Within r2SCAN+rVV10, PbZnSe2 [P63mc, hexagonal] is found to have an E_form of -0.63 eV atom⁻¹.
Within DFT (LDA), VRuSi [F-43m, cubic] is found to have a near-Fermi-level density of states (DOS, window half-width ≈ 0.2 eV) of 1.591 states/eV per atom, a mean carrier speed at the Fermi energy of 2.272 10⁵ m/s, a G_Hill of 35.56 GPa, a VRH-averaged elastic modulus E of 100.7 GPa, a C11 of 241.6 GPa and a C12 of 179.5 GPa.
Within SevenNet-0 (machine-learned potential), ordered Sn0.1Si0.9 [I-4, tetragonal] is found to have an E_form of 0.03 eV atom⁻¹.
LuSF [R-3m, rhombohedral] was studied in DFT (PBEsol), where its theoretical minimum vertical band gap equals 3.020 eV.